DFT results

When intermetallic Ta<sub>2</sub>AgAl<sub>3</sub> in P6<sub>3</sub>/mmc, #194 is calculated with EAM (force field) (remark: doubtful: it relaxed to a cell whose proportions differ from the given one's by over 8%), the elastic stiffness constant C<sub>44</sub> is 18.82 GPa, the Hill-averaged Poisson ratio is 0.401, the isotropic aggregate V<sub>P</sub> is 4.262 km s⁻¹, the v<sub>t</sub> (polycrystal) is 1.732 km s⁻¹ and the θ<sub>D</sub> from elastic constants is 226.1 K.
We ran PBE0 on BaH2O7Br2 in C2/c and found that its calculated widest band gap in the vicinity of the Fermi level is 6.792 eV and its calculated gap between the highest occupied and lowest unoccupied levels is 6.792 eV.
When the (001) Ta<sub>2</sub>TiGe<sub>3</sub>Si<sub>3</sub> surface in C2, #5 (t<sub>film</sub> = 20.0 Å) is calculated with GGA-PBEsol, the mean density of states in a window of roughly ±0.2 eV centred on E<sub>F</sub> is 0.500 states/eV per atom.
When a neutral La-on-Mg antisite (next to 4 La, 4 Mg and 6 Zn) in Mg3La2Zn3 in R3m (32-atom cell, from the pure elements) is calculated with TM (remark: doubtful: it includes the strain energy of another functional's geometry), the formation energy E<sub>f</sub> is 0.96 eV.
When the (11-20) ordered Zr<sub>0.5</sub>Ti<sub>0.5</sub>As surface in P-3m1, #164 (t<sub>film</sub> = 7.4 Å) is calculated with GGA-PBEsol, the surface energy γ is 1.57 J/m^2.
When an aluminum atom occupying an indium lattice site (Al<sub>In</sub>) (site 3 of 3) in scandium indium nitride (Sc<sub>4</sub>In<sub>3</sub>N<sub>7</sub>) in Imm2, #44 (sublattice concentration 1/6) is calculated with LDA, the calculated widest band gap in the vicinity of the Fermi level is 0.963 eV and the calculated gap between the highest occupied and lowest unoccupied levels is 0.963 eV.
We ran MACE-MPA-0 (machine-learned potential) on a tellurium atom occupying a phosphorus lattice site (Te<sub>P</sub>) in tungsten phosphide (W<sub>3</sub>P) in C2, #5 (sublattice concentration 1/8) and found that its ΔE<sub>sub</sub> is 4.15 eV.
We ran HSE06 on a neutral aluminum antisite on the silicon site (Al<sub>Si</sub>) in scandium aluminum silicide (ScAl<sub>2</sub>Si) in I-4m2, #119 (periodic cell with 36 atoms) and found that its mean density of states in a window of roughly ±0.4 eV centred on E<sub>F</sub> is 0.310 states/eV per atom.
When a neutral Se vacancy in a sheet of Sn3S4Se2 (27-atom cell) is calculated with HSE06@PBE (remark: doubtful), the conduction band minimum below the vacuum level is 4.74 eV.
We ran HSE06 on a zinc atom occupying a palladium lattice site (Zn<sub>Pd</sub>) (site 2 of 3) in intermetallic IrPd<sub>5</sub> in P-6m2, #187 (sublattice concentration 1/45) and found that its mean density of states in a window of roughly ±0.4 eV centred on E<sub>F</sub> is 1.207 states/eV per atom.
We ran HSE06 on the (001) SbAlTe<sub>3</sub> surface in P-1, #2 (t<sub>film</sub> = 21.5 Å) (remark: doubtful: it includes the strain energy of another functional's geometry) and found that its surface energy γ is -0.02 J/m^2.
We ran HSE06 on the (110) Zr<sub>4</sub>CN<sub>3</sub> surface in P4/mmm, #123 (t<sub>film</sub> = 9.2 Å) (remark: doubtful: it includes the strain energy of another functional's geometry) and found that its surface energy γ is 1.55 J/m^2.